Computed values

the gas-phase dissociation InMeBr → InBr + CH3 was studied in r²SCAN-D4//ωB97X-D3(BJ) (remark: not checked against measurements), where its bond strength (BDE, 0 K) equals 0.60 eV.

A free-standing wire, 0.55 nm across and running along [110], of Au (space group Fm-3m) (4 atoms/cell) was studied in RPBE on rescaled r²SCAN geometries (remark: this method missed its lab check on elements' work functions), where its work function Φ equals 5.10 eV.

the ligand-dissociation step Ru(cyclo[CCHCHCHCH])(CH3)(CO)2* ⟶ Ru(CH3)(CO)2* + cyclo[CCHCHCHCH]* at the Ru(0001) surface was studied in rev-vdW-DF2, where its dTS(Ru-C), breaking bond equals 2.67 Å, its imaginary frequency of the transition state (magnitude, rigid slab) equals 90 cm⁻¹, its q_Bader(ads) at the TS equals -1.25 e and its E_ZPE(TS) − E_ZPE(IS) equals -0.05 eV.

Within LAK + Boltzmann transport with a constant relaxation time, delta-Ni2Al3 (r2SCAN lattice parameters and atomic positions) (remark: the same calculation in r2SCAN missed its lab check on Hall coefficients for a constant mean free path) is found to have a weak-field ordinary Hall coefficient at 295 K with the magnetic field along the a axis of 3.08 ×10⁻¹⁰ m³/C, an ordinary Hall resistivity per unit field ρH/B at 295 K for weak B along c (negative for electron-like conduction) of 4.09 ×10⁻¹⁰ m³/C and a direction-averaged ordinary low-field Hall coefficient RH at 295 K (negative for electrons) of 3.42 ×10⁻¹⁰ m³/C.